First-principles data

Crystal & System & Theory & Remark & Packing density with the lowest energy per molecule (out of 3.93, 4.49 and 5.24) [molecules/nm²] \\
\hline
bare Ir(111) & ordered monolayer of the phosphonic acid C8H19O3P (R-PO(OH)2 → RPO3* + H2, R = octyl) & rev-vdW-DF2 & this kind of calculation missed its lab check & 4.49 \\